Crystal  Symmetry  Method  Result
La$_{3}$Ir$_{2}$Ga$_{4}$  C2/m  r2SCAN  states at the Fermi level 0.62 per eV per atom
VRuIr  Cmcm  r2SCAN  mean Bader charge (V) 1.18 e; mean Bader charge (Ru) -0.28 e; mean Bader charge (Ir) -0.90 e